ScInGaN3 (space group No. 156) was studied in WC, where its calculated minimum vertical band gap equals 1.749 eV.